First-principles data

With HISS, we obtain for near-interfacial oxygen vacancy in the GeO2/Ge(111) system (4.7 Å deep in the a-GeO2 layer measured from interface 1, bonded to 2 Ge) (remark: one site in one model; the same calculation in HSE06 missed its lab check) an effective Hubbard correlation energy U of the defect at charge +1 of -1.44 eV.

With hybrid DFT (HSE06), we obtain for interstitial O near the SiO2/Si0.5Ge0.5(001) interface, with the Si0.5Ge0.5 strained to Si (0.8 Å from interface 2 inside Si0.5Ge0.5, charge-dependent bonding: 2 Si at 0, 2 Si at -2) (remark: one site in one model; the defect moves or rebonds away from this site; not converged with the cell's size; its depth differs with its charge; this method missed its lab check) an effective Hubbard correlation energy U of the defect at charge -1 of -2.37 eV.